Calculated properties

## polar orthorhombic (Pca21) HfO$_{2}$ with Ca on 6.25% of the cation sites and compensating vacancies on 3.12% of the O sites, clamped to the polar phase's (111) plane at +2% biaxial strain, in its own lowest orientation, one quasi-random Hf30Ca2O62 cell
r2SCAN+rVV10 results
remark: not checked against measurements
energy referenced to the polar Pca21 film: 0.0 meV per formula unit

## vacancy-compensated Ga-doped ZrO$_{2}$ in the antipolar Pbca structure, 6.25% Ga on cation sites, 1.56% V_O on O sites, clamped to the polar phase's (001) plane at +2% biaxial strain, in its own lowest orientation, one quasi-random Zr30Ga2O63 cell
r²SCAN results
remark: not checked against measurements
energy referenced to the polar Pca21 film: 10.8 meV per formula unit

## ZrO$_{2}$ (monoclinic, P21/c), clamped to the polar phase's (101) plane at +2% biaxial strain, in its own lowest orientation
r²SCAN results
remark: not checked against measurements
energy referenced to the polar Pca21 film: 11.2 meV per formula unit

## t-HfO$_{2}$:La (P42/nmc) with 6.25% La on the cation sublattice and 1.56% charge-compensating V_O on the O sublattice, clamped to the polar phase's (111) plane at +3% biaxial strain, in its own lowest orientation, one quasi-random Hf30La2O63 cell
PBEsol results
remark: the same calculation in r2SCAN+rVV10 missed its lab check; the tetragonal cell is distorted, and is tetragonal only on average
energy referenced to the polar Pca21 film: -7.2 meV per formula unit

## Y/Ta co-doped orthorhombic Pbcn HfO$_{2}$ with 6.25% Y and 6.25% Ta on the cation sites, clamped to the polar phase's (001) plane at 0% biaxial strain, in its own lowest orientation, one quasi-random Hf28Y2Ta2O64 cell
r2SCAN+rVV10 results
remark: not checked against measurements
energy referenced to the polar Pca21 film: 77.1 meV per formula unit